First-principles data

With rev-vdW-DF2, we obtain for a neutral Ga vacancy in La5Pd2Ga (space group Fmmm) (32-atom cell, from the pure elements) (remark: doubtful: it includes the strain energy of another functional's geometry) a formation energy of 2.1 eV.
With SevenNet-l3i5+D3(BJ) (machine-learned potential), we obtain for Ag$_4$Bi$_3$SbO$_4$S$_4$ (space group I4mm, no. 107) a formation energy of -0.7 eV/atom.
With PET-OMat-S (machine-learned potential), we obtain for ThPtIn (space group P$\bar{6}$2m, no. 189) a shear modulus (Hill average) of 48.94 GPa, a Young's modulus (Hill average) of 128.2 GPa, an elastic constant C11 of 166.7 GPa, an elastic constant C12 of 60.37 GPa, an elastic constant C13 of 98.23 GPa and an elastic constant C33 of 171.3 GPa.
With PET-MAD-S 1.6 (machine-learned potential), we obtain for ScCuAg$_4$ (space group R3m, no. 160) a bulk modulus of 91 GPa.
Calculations on Ba6SbAsCl2Br4 (space group I4/mmm) with hybrid DFT (HSE06) yield an energy of mixing from Ba3AsClBr2 and Ba3SbClBr2 in the P4/mmm structure of -1.986 meV/atom.
Calculations on Ni6Zn2Ge (space group P-62m) with PET-OMat-S (machine-learned potential) yield an elastic constant C44 of 50.91 GPa, a Poisson's ratio (Hill average) of 0.344, a longitudinal speed of sound in a polycrystal of 5.273 km/s, a transverse speed of sound in a polycrystal of 2.574 km/s and an elastic Debye temperature of 378.7 K.
With DFT (r2SCAN), we obtain for Nb$_3$Cr(110) (space group Fm$\bar{3}$m, no. 225) (slab thickness = 4.5 Å) a density of states within about 0.2 eV of the Fermi level of 1.482 states/eV per atom.
With HLE17, we obtain for wurtzite magnesium telluride a computed widest gap near the Fermi level of 3.348 eV and a computed gap between filled and empty levels of 3.348 eV. Experimentally, it has a band gap of 3.49 eV (β, wurtzite, direct).
Calculations on the neutral O$_\text{i}$ defect in ScInAl$_6$N$_8$ (space group C2/m, no. 12) (supercell size: 32 atoms) with LAK yield a computed widest gap near the Fermi level of 2.751 eV and a computed gap between filled and empty levels of 2.751 eV.
Calculations on the Nb$_\text{Mo}$ defect in MoAgCl$_6$ (space group R$\bar{3}$, no. 148) (substitution level 1/4) with SevenNet-l3i5 (machine-learned potential) yield a substitution energy of -2.4 eV.
Calculations on IrRh$_2$S$_8$ (space group P$\bar{1}$, no. 2) with DFT (r2SCAN) yield a mean distance from Rh to its 6 nearest neighbours of 2.393 Å.
With HSE03, we obtain for the neutral Mg$_\text{Pt}$ defect (next to 4 Mg and 5 Sc) in MgSc$_3$Pt$_2$ (space group Pmc2$_1$, no. 26) (supercell size: 24 atoms) a density of states within about 0.4 eV of the Fermi level of 0.645 states/eV per atom.
With SOGGA, we obtain for the Sc$_\text{La}$ defect in La$_2$NiO$_4$ (space group Cmce, no. 64) (with 25% scandium) (remark: doubtful: the moment doesn't fit the electron count, so bands are partly filled on this k-mesh) a net spin moment of the cell of 3.5 μB and a largest spin moment on one atom of 1.394 μB.
Calculations on Hf$_4$TiN$_5$ (space group I4/m, no. 87) with r²SCAN+SOC yield a density of states within about 0.2 eV of the Fermi level of 0.357 states/eV per atom.
With WC, we obtain for a (100) thin film of CaAu$_2$In$_2$ (approximately 9 Å thick, indexed in the unit cell of the ordered structure) a computed band gap of 0.0 eV.
With HISS, we obtain for Na$_2$ZnSiSe$_4$(100) (space group I$\bar{4}$, no. 82) (slab thickness = 10.0 Å) a computed band gap of 3.6 eV.
Calculations on the neutral V$_\text{Nb}$ defect (site 5 of 5) in Nb$_{12}$Al$_3$Sn (space group Pmmm, no. 47) (relative to the pure elements, supercell of 32 atoms) with hybrid DFT (HSE06) (remark: doubtful: it includes the strain energy of another functional's geometry) yield a formation energy of 2.4 eV.
Calculations on Sc$_2$In$_3$GaN$_6$(100) (space group C2/m, no. 12) (slab thickness = 14.4 Å) with EV93 yield a work function of 3.5 eV.
Calculations on the neutral V$_\text{As}$ defect (site 1 of 2) in La$_4$BiAs$_2$Te (space group P2/m, no. 10) (supercell size: 32 atoms) with DFT-PBEsol yield a density of states within about 0.4 eV of the Fermi level of 0.445 states/eV per atom.
Calculations on the Mo$_\text{P}$ defect in Ag$_3$PSe$_4$ (space group P$\bar{4}$3n, no. 218) (substitution level 1/4) with optB88-vdW (remark: doubtful: it includes the strain energy of another functional's geometry) yield a substitution energy of -0.1 eV.
With HSEsol, we obtain for Ca$_2$AuZn$_4$Si$_3$ (space group P$\bar{4}$m2, no. 115) a density of states within about 0.4 eV of the Fermi level of 0.201 states/eV per atom.
With DFT (r2SCAN), we obtain for the Mg$_\text{Ge}$ defect (site 1 of 2) in germanium disulphide (space group Fdd2, no. 43) (substitution level 1/12) a lattice constant a of 11.73 Å, a lattice constant b of 23.17 Å, a lattice constant c of 7.107 Å and a mean distance from the doped site to its 4 nearest neighbours of 2.442 Å.
Calculations on Fe$_4$Pt(110) (space group I4/m, no. 87) (slab thickness = 13.8 Å) with MACE-MPA-0 (machine-learned potential) yield a surface energy of 2.4 J/m2.
With DFT-PBEsol, we obtain for Al$_2$B$_2$P$_3$Sb (space group R3m, no. 160) a formation energy of -0.1 eV/atom.